First-principles data

formula; theory; computed bandgap of PbFI [eV]; computed bandgap of phosphorene [eV]
1L-phosphorene/1L-PbFI; HSE06 with r2SCAN's spin-orbit shift; 2.774; 1.554